r2SCAN+rVV10 predicts that orthorhombic SnGe2(1 1 0) surface in #74 (6.0 Å film, hydrogen-capped) has an ionization potential (IP) of 5.24 eV. DFT-LDA gives rhombohedral Mg4ZnSe5(11-20) surface in #160 (4.1 Å film) an ionization potential (IP) of 6.26 eV. r²SCAN gives substitutional lead on the bismuth site (Pb_{Bi}) in a sheet of NiBi2F8 (1 in 6) (remark: not the ground state) an ionization potential (IP) of 7.89 eV. vdW-DF-C09 gives the (10-11) surface of Hf2CN4 in P-3m1 (8.5 Å film) an ionization potential (IP) of 5.64 eV. r²SCAN gives trigonal RbHgBiBr6(11-20) surface in #149 (11.0 Å film) an ionization potential (IP) of 6.99 eV. r²SCAN predicts that the (110) surface of Al2O3 in C2/c (9.3 Å film) has an ionization potential (IP) of 8.04 eV. GGA-PBEsol predicts that the (100) surface of K4H3F in I4/mmm (5.5 Å film) has an ionization potential (IP) of 3.72 eV. r²SCAN gives trigonal CsScGeBr6(11-20) surface in #149 (3.5 Å film) an ionization potential (IP) of 6.59 eV. r²SCAN predicts that a (010) film of Mg5CdS6 (about 11 Å thick ({110} on the underlying cubic axes), with Te for the outermost S) has an ionization potential (IP) of 4.03 eV. r²SCAN gives the (010) surface of ZnTiO3 in Cmc21 (20.5 Å film) an ionization potential (IP) of 6.47 eV. HSE predicts that tetragonal Li4OBr2(1 0 0) surface in #139 (9.7 Å film) has an ionization potential (IP) of 6.56 eV. vdW-DF-C09 gives orthorhombic Cd4ZnS4Se(0 1 0) surface in #44 (4.1 Å film) an ionization potential (IP) of 5.76 eV.